Computed values

Σ9 (7 7 10)/(-1 -1 14)[1-10] asymmetric tilt grain boundary in bcc Ta by r2SCAN (remark: may depend on the cell's size) -> r_min(Ta–Ta) 2.58 Å